Computed values

## wurtzite-stannite Ag2HgSnSe4, In-on-Ag substitution, 1 in 8
hybrid DFT (HSE06) results
calculated widest gap near the Fermi level: 0.457 eV
calculated gap between filled and empty levels: 0.457 eV